Calculations on Sc3Si2Se (Pmmn) with DFT-r2SCAN yield a shear modulus of 66 GPa and a Young's modulus of 161 GPa.
With DFT-r2SCAN, we obtain for NdCrOSe2 (C2/m) a shear modulus of 55 GPa and a Young's modulus of 139 GPa.
With DFT-PBEsol, we obtain for MoTcN (P4/nmm, tetragonal) a shear modulus of 129 GPa and a Young's modulus of 342 GPa.
Calculations on ordered Sn0.5Ge0.5Te (Cm, monoclinic) with DFT-r2SCAN yield a shear modulus of 21 GPa and a Young's modulus of 50 GPa.
With DFT-r2SCAN, we obtain for LiP3 (P1, triclinic) a shear modulus of 8 GPa and a Young's modulus of 20 GPa.
With DFT-r2SCAN, we obtain for CuAsSe (Pnma, orthorhombic) a shear modulus of 27 GPa and a Young's modulus of 71 GPa.
With DFT-r2SCAN, we obtain for double perovskite Cs2AgInF6 (Fm-3m) a shear modulus of 15 GPa and a Young's modulus of 41 GPa.
Calculations on RbCu2SbSe4 (P3121) with DFT-r2SCAN yield a shear modulus of 20 GPa and a Young's modulus of 51 GPa.